Calculated properties

According to r2SCAN, BaScHO2 [P3_221, no. 154] has a mean Bader charge (Ba) of 1.53 e, a mean Bader charge (Sc) of 2.00 e, a mean Bader charge (O) of -1.41 e and a mean Bader charge (H) of -0.71 e.
At the r2SCAN level, LiThPdGe2 [I-4m2] shows a mean Bader charge (Li) of 0.84 e, a mean Bader charge (Th) of 1.75 e, a mean Bader charge (Pd) of -0.87 e and a mean Bader charge (Ge) of -0.86 e.
According to r2SCAN, Sr4Ga3Al [Pmm2] has a mean Bader charge (Sr) of 1.29 e, a mean Bader charge (Ga) of -1.51 e and a mean Bader charge (Al) of -0.62 e.
According to r2SCAN, Hf3Mo2Pt [P-3m1, no. 164] has a mean Bader charge (Hf) of 1.33 e, a mean Bader charge (Mo) of -0.92 e and a mean Bader charge (Pt) of -2.16 e.